{"formula": "Cs3O2S2V", "sg": "Imm2", "xc": "r2SCAN meta-GGA", "remark": "doubtful: it relaxed to a cell whose proportions differ from the given one's by over 8%; without LO-TO splitting", "highest phonon wavenumber at q = 0 (without LO–TO splitting) [cm-1]": 883}